Simulation summary

## rocksalt TaC(001) surface [Fm3̄m, No. 225], 6.7-Å-thick slab
r²SCAN results
average distance from each atom to its closest neighbor: 2.160 Å
distance between the top and bottom atomic planes of the slab: 4.640 Å
shortest interatomic contact: 2.079 Å

## Zr₂NbN₃(101̄0) surface [P3̄m1, No. 164], 5.5-Å-thick slab
PBEsol results
average distance from each atom to its closest neighbor: 2.075 Å
distance between the top and bottom atomic planes of the slab: 4.287 Å
shortest interatomic contact: 1.949 Å

## NiZnSn₂(101̄0) surface [P3̄m1, No. 164], 7.2-Å-thick slab
PBEsol results
average distance from each atom to its closest neighbor: 2.523 Å
distance between the top and bottom atomic planes of the slab: 5.650 Å
shortest interatomic contact: 2.494 Å

## FeCl₂ [R3̄m, No. 166], nanosheet, thickness of 3 layers
rev-vdW-DF2 results
average distance from each atom to its closest neighbor: 2.450 Å
thickness t measured between outermost atomic centres: 14.62 Å
average interlayer distance d: 5.898 Å

## WMoTe2S2, sheet
PBE results
average distance from each atom to its closest neighbor: 2.517 Å
thickness t measured between outermost atomic centres: 3.917 Å
a-axis lattice constant: 3.367 Å
b: 5.758 Å
average distance between Te and its 3 nearest neighbours: 2.751 Å
average distance between S and its 3 nearest neighbours: 2.414 Å

## Ga3Al2PAs4 [R3m], (11-20) surface, 8.1 Å film
PBE results
average distance from each atom to its closest neighbor: 2.432 Å
distance between the top and bottom atomic planes of the slab: 6.630 Å
shortest interatomic contact: 2.340 Å

## MnFePtGa [F-43m], (110) surface, 8.5 Å film
PBE results
average distance from each atom to its closest neighbor: 2.569 Å
distance between the top and bottom atomic planes of the slab: 6.710 Å
shortest interatomic contact: 2.536 Å

## PtPI [P3m1], sheet, 4 layers
PBE+D3(BJ) results
average distance from each atom to its closest neighbor: 2.549 Å
thickness t measured between outermost atomic centres: 18.94 Å
average interlayer distance d: 5.312 Å

## RuCoNiGe₆(110) surface [Imm2, No. 44], 13.1-Å-thick slab
PBEsol results
average distance from each atom to its closest neighbor: 2.404 Å
distance between the top and bottom atomic planes of the slab: 11.24 Å
shortest interatomic contact: 2.365 Å

## Ru₂Pt(001) surface [Immm, No. 71], 16.3-Å-thick slab
PBEsol results
average distance from each atom to its closest neighbor: 2.627 Å
distance between the top and bottom atomic planes of the slab: 14.62 Å
shortest interatomic contact: 2.595 Å

## AgSe [F-43m], (110) surface, 6.3 Å film
PBE results
average distance from each atom to its closest neighbor: 2.530 Å
distance between the top and bottom atomic planes of the slab: 4.577 Å
shortest interatomic contact: 2.510 Å

## BeCdSn₂P₄(100) surface [I4̄, No. 82], 8.5-Å-thick slab
r²SCAN results
average distance from each atom to its closest neighbor: 2.335 Å
distance between the top and bottom atomic planes of the slab: 8.354 Å
shortest interatomic contact: 2.185 Å

## CdZnO2 [P3m1], (11-20) surface, 3.4 Å film
PBE results
average distance from each atom to its closest neighbor: 1.946 Å
distance between the top and bottom atomic planes of the slab: 1.760 Å
shortest interatomic contact: 1.890 Å

## TaWMo [I4mm], (110) surface, 6.7 Å film
PBEsol results
average distance from each atom to its closest neighbor: 2.680 Å
distance between the top and bottom atomic planes of the slab: 4.522 Å
shortest interatomic contact: 2.629 Å

## Mg5S3Se2 [Cm], (010) surface, 4.1 Å film
PBEsol results
average distance from each atom to its closest neighbor: 2.388 Å
distance between the top and bottom atomic planes of the slab: 2.680 Å
shortest interatomic contact: 2.361 Å

## half-Heusler MnNiAs(110) surface, 10.0-Å-thick slab
PBE results
average distance from each atom to its closest neighbor: 2.401 Å
distance between the top and bottom atomic planes of the slab: 7.979 Å
shortest interatomic contact: 2.353 Å

## delta′-Ti2N [I41/amd], (001) surface, 6.7 Å film
PBE results
average distance from each atom to its closest neighbor: 2.053 Å
distance between the top and bottom atomic planes of the slab: 4.685 Å
shortest interatomic contact: 1.996 Å

## PtNi2, (001) film, about 12 Å thick ({110} on the underlying cubic axes), with Pd for the outermost Ni
PBEsol results
average distance from each atom to its closest neighbor: 2.563 Å
thickness t measured between outermost atomic centres: 10.72 Å
dNN between a substituted site and the rest of the film: 2.680 Å

## LaYSc₂O₆(010) surface [Cm, No. 8], 3.5-Å-thick slab
PBEsol results
average distance from each atom to its closest neighbor: 2.014 Å
distance between the top and bottom atomic planes of the slab: 2.839 Å
shortest interatomic contact: 1.933 Å

## Mn₃Ir(101̄0) surface [P6₃/mmc, No. 194], 4.5-Å-thick slab
PBE results
remark: doubtful
average distance from each atom to its closest neighbor: 2.386 Å
distance between the top and bottom atomic planes of the slab: 2.826 Å
shortest interatomic contact: 2.335 Å

## Co3NiB2 [Fmm2], (110) surface, 7.2 Å film
PBE results
average distance from each atom to its closest neighbor: 2.038 Å
distance between the top and bottom atomic planes of the slab: 6.313 Å
shortest interatomic contact: 1.970 Å

## Ru(101̄0) surface, 9.3-Å-thick slab
PBEsol results
average distance from each atom to its closest neighbor: 2.595 Å
distance between the top and bottom atomic planes of the slab: 7.527 Å
shortest interatomic contact: 2.580 Å

## D03 Fe3Ga [Fm-3m], (110) surface, 6.0 Å film
PBEsol results
average distance from each atom to its closest neighbor: 2.429 Å
distance between the top and bottom atomic planes of the slab: 4.315 Å
shortest interatomic contact: 2.389 Å

## zincblende ZnS(110) surface [F4̄3m, No. 216], 3.8-Å-thick slab
PBEsol results
average distance from each atom to its closest neighbor: 2.239 Å
distance between the top and bottom atomic planes of the slab: 2.208 Å
shortest interatomic contact: 2.239 Å

## KInS₂(110) surface [I4̄2d, No. 122], 5.1-Å-thick slab
PBEsol results
average distance from each atom to its closest neighbor: 2.619 Å
distance between the top and bottom atomic planes of the slab: 3.566 Å
shortest interatomic contact: 2.456 Å

## ordered Hf₀.₅Zr₀.₅S₂ [C2/m, No. 12], nanosheet, thickness of 3 layers
PBE+D3(BJ) results
average distance from each atom to its closest neighbor: 2.541 Å
thickness t measured between outermost atomic centres: 14.42 Å
average interlayer distance d: 5.750 Å

## TiSi(010) surface [Cmmm, No. 65], 4.1-Å-thick slab
PBEsol results
average distance from each atom to its closest neighbor: 2.605 Å
distance between the top and bottom atomic planes of the slab: 2.077 Å
shortest interatomic contact: 2.585 Å

## HfTa2C3 [P-3m1], (10-10) surface, 11.0 Å film
PBEsol results
average distance from each atom to its closest neighbor: 2.111 Å
distance between the top and bottom atomic planes of the slab: 9.761 Å
shortest interatomic contact: 1.989 Å

## TiPtSi₂(100) surface [Pmn2₁, No. 31], 4.0-Å-thick slab
PBE results
average distance from each atom to its closest neighbor: 2.463 Å
distance between the top and bottom atomic planes of the slab: 2.289 Å
shortest interatomic contact: 2.429 Å

## ordered Ga₀.₅Al₀.₅(101̄0) surface [R3̄m, No. 166], 6.7-Å-thick slab
PBEsol results
average distance from each atom to its closest neighbor: 2.799 Å
distance between the top and bottom atomic planes of the slab: 5.684 Å
shortest interatomic contact: 2.774 Å

## W2Mo3 [C2/m], (100) surface, 7.0 Å film
PBEsol results
average distance from each atom to its closest neighbor: 2.609 Å
distance between the top and bottom atomic planes of the slab: 5.936 Å
shortest interatomic contact: 2.577 Å

## Zr₃CN₂(101̄0) surface [P3̄m1, No. 164], 8.5-Å-thick slab
PBEsol results
average distance from each atom to its closest neighbor: 2.139 Å
distance between the top and bottom atomic planes of the slab: 7.112 Å
shortest interatomic contact: 2.026 Å